Simulation summary

When Sb replacing Si at a full screw dislocation in cubic silicon (Fd-3m) (Burgers vector 1/2⟨110⟩, line along ⟨110⟩, core structure: glide set, reconstructed with a double period, one defect per 15.4 Å of line) is calculated with DFT (r2SCAN) (remark: this method missed its lab check), the defect–dislocation binding energy at E_F = E_V + 0.21 eV, positive for attraction is 0.28 eV and the defect–dislocation binding energy at E_F = E_V + 0.57 eV, positive for attraction is 0.28 eV. We ran scalar-relativistic ωB97M-V on a neutral Cr atom interacting with a neutral Cs atom in vacuum (lowest state found, referenced to the free atoms) (remark: not checked against measurements) and found that its pair interaction energy at an interatomic distance of 1.3 Å is 51.37 eV, its pair interaction energy at an interatomic distance of 1.4 Å is 34.75 eV, its pair interaction energy at an interatomic distance of 1.5 Å is 23.73 eV, its pair interaction energy at an interatomic distance of 1.6 Å is 16.34 eV, its pair interaction energy at an interatomic distance of 1.8 Å is 7.712 eV and its pair interaction energy at an interatomic distance of 2 Å is 3.562 eV. When the mean spectrum of 32 random O atoms in amorphous InGaZnO4 quenched at 270 K/ps (no defects, spectrum broadened by 1 eV and calibrated in energy to the experimental ZnO peak) is calculated with r2SCAN with a full core hole (remark: such values missed their lab check; a learned potential made the glass), the O K-edge absorption threshold (taken at a cross-section of 0.25 Mb) is 531.84 eV, the intensity-weighted mean energy of the O K-edge absorption (528–548 eV) is 538.47 eV and the photon energy hν of the single maximum in the O K-edge photoabsorption cross-section is 534.2 eV. When the insertion TaCl5(g) + SiCl2(g) → Ta(SiCl3)Cl4(g) is calculated with PW6B95-D3(BJ)//ωB97X-D3(BJ) (remark: the same calculation in ωB97M-V missed its lab check on transition metals' reaction enthalpies), the heat of reaction ΔH at 298 K is -116.5 kJ/mol. We ran ωB97M-V/C-PCM//B3LYP-D4 on Si–Sn bond oxidation in SiF3-SnH3 (SiGeSn cluster model) by aqueous H2O2 (with 3 extra water molecules treated explicitly, 1 mol L⁻¹ etchant, oxidation via a multistep mechanism) (remark: this method missed its lab check) and found that its activation free energy at 25 °C (largest rise from the reactants or any earlier minimum) is 77.0 kJ/mol and its per-bond log10 TST rate (rate in s⁻¹) for 1 M etchant at T = 25 °C is -0.7. We ran DFT (r2SCAN) on O transport along the (10-11)/[1-210] symmetric tilt grain boundary in hexagonal close-packed Ru (remark: this method missed its lab check) and found that its substitutional O energy relative to the most stable O site there is 0.40 eV and its energy of O in the interstitial position above its ground-state configuration there is 0.00 eV. When the gas-phase dissociative electron attachment e⁻ + HfMe(NMe2)2 → HfMe(NMe2)⁻ + NMe2 is calculated with r2SCAN-D4//ωB97X-D3(BJ) (remark: not checked against measurements), the thermochemical threshold E_th(0 K) is 3.65 eV. We ran LAK + Boltzmann transport with a constant mean free path on rock-salt tantalum carbide (Fm-3m) (cell and coordinates from the r²SCAN meta-GGA) (remark: the same calculation in r2SCAN missed its lab check) and found that its effective carrier density derived from the magnitude of the averaged Hall coefficient at 295 K is 6.36 ×10²² cm⁻³ and its Hall-effect mobility at 295 K per nm of carrier mean free path is 1.41 cm²/Vs. We ran hybrid DFT (HSE06) on V_O with 2 added H near the a-HfO2/a-InGaZn4O7 interface (distance from interface 1 into the amorphous HfO2: 1.8 Å) (remark: one site in one model) and found that its integrated spin density in charge state 0 is 0.00 μ_B. We ran DFT (r2SCAN) on the hcp Ru(0001) / L10 TiAl(101) junction (bottom-to-top order, commensurate at 4:2 surface unit cells, ≤2.7% strain, close-packed directions aligned) (remark: this method missed its lab check; an idealized interface) and found that its work of adhesion of TiAl on Ru is 5.01 J/m^2. When a neutral C atom interacting with a neutral I atom in vacuum (lowest state found, referenced to the free atoms) is calculated with scalar-relativistic r2SCAN (remark: not checked against measurements), the pair interaction energy at an interatomic distance of 1.8 Å is -2.516 eV and the pair interaction energy at an interatomic distance of 2 Å is -3.142 eV. When the cleavage of the Hf–O bond of the hafnium silicate cluster model HfF3-OSi(OH)3 by OH⁻ in water (microsolvated by 3 additional H2O, c(etchant) = 1 mol/L, bond hydrolysis) is calculated with ωB97M-V/C-PCM//B3LYP-D4 (remark: this method missed its lab check; rough, as its top isn't a saddle; the metal has fewer neighbors than in many solids, so may react far more easily than its film; the metal may hold too few waters; ωB97M-V's barriers on metals are below measured ones; forms with a further bridge, which can be much lower, were left out), the activation free energy at 25 °C (largest rise from the reactants or any earlier minimum) is 79.7 kJ/mol and the per-bond log10 TST rate (rate in s⁻¹) for 1 M etchant at T = 25 °C is -1.2.